Compound & Case & Theory & Z*(Zr), mean [e] & Z*(O), mean [e] \\
\hline
polar orthorhombic ZrO₂ (space group Pca2₁) & (001) film, +3% epitaxial strain & r2SCAN+rVV10 & 5.37 & -2.69 \\
tetragonal (P42/nmc) ZrO2 with uncompensated vacancies on 1.56% of the O sites & clamped to the polar phase's (111) plane at 0% biaxial strain, in its own lowest orientation, Zr32O63 cell & r2SCAN+rVV10 & 5.40 & -2.74 \\